Calculated properties

| Crystal | Symmetry | Theory | Result |
|---|---|---|---|
| TaHf2Ca3N6 | C2/m | DFT (r2SCAN) | d_NN(Ta–N) 2.15 Å; d_NN(Hf–N) 2.21 Å; d_NN(Ca–N) 2.43 Å |
| PbRbCs2F6 | R-3m | DFT (r2SCAN) | d_NN(Pb–F) 2.07 Å; d_NN(Rb–F) 2.66 Å; d_NN(Cs–F) 2.87 Å |
| Co2Ni5 | C2/c | DFT (r2SCAN) | first-neighbor distance r(Co–Co) 2.43 Å; first-neighbor distance r(Ni–Ni) 2.44 Å; d_NN(Co–Ni) 2.45 Å |
| CrWTi | I4mm | DFT (r2SCAN) | d_NN(W–Cr) 2.55 Å; d_NN(Ti–Cr) 2.67 Å |
| C14H15NOS | Pc | r²SCAN+rVV10 | d_NN(H–O) 1.00 Å; d_NN(H–N) 1.02 Å; d_NN(C–H) 1.08 Å; d_NN(C–O) 1.35 Å; first-neighbor distance r(C–C) 1.39 Å; d_NN(C–S) 1.77 Å |
| Sr2CoCmO6 | P-1 | r²SCAN+U | d_NN(Co–O) 1.83 Å; closest curium–oxygen separation 2.08 Å; d_NN(Sr–O) 2.56 Å |
| Ca6N3I2Cl | P-3m1 | DFT (r2SCAN) | d_NN(Ca–N) 2.48 Å; d_NN(Ca–Cl) 2.97 Å; d_NN(Ca–I) 3.27 Å |
| Ir2AuTe4 | Fd-3m | r²SCAN+rVV10 | d_NN(Ir–Te) 2.65 Å; d_NN(Au–Te) 2.69 Å |